Formula; Case; Method; Remark; Electric quadrupole coupling constant C_Q of the ²H nucleus [MHz]; Electric field gradient asymmetry parameter
amorphous indium gallium oxide with an atomic In:Ga ratio of 1:5; "H atom (of a hydroxyl; nearest O at 0.968 and 2.07 Å; its O has Ga at 1.92 Å (which has 5 O), In at 2.12 Å (5 O)) at an O vacancy holding two H (charge +2; as one H on metal and a hydroxyl; the missing O was bonded to 3 Ga; nearest metals Ga at 1.9 Å, Ga at 1.9 Å, Ga at 3.1 Å, Ga at 3.8 Å and Ga at 3.9 Å)"; LAK on r²SCAN geometries; "such values missed their lab check, which had only other elements; a learned potential made the glass"; 0.289; 0.03
amorphous gallium zinc oxide with an atomic Ga:Zn ratio of 1:2; "H atom (neighbours Zn at 1.61 Å (which has 3 O), Zn at 1.68 Å (3 O); nearest O at 2.59 and 2.74 Å) at interstitial H (charge -1; as H on metal; nearest metals Zn at 1.6 Å, Zn at 1.7 Å, Zn at 2.9 Å, Zn at 3.1 Å and Ga at 3.2 Å)"; LAK on r²SCAN geometries; "such values missed their lab check, which had only other elements; a learned potential made the glass; usually not the lowest form at this charge"; 0.069; 0.48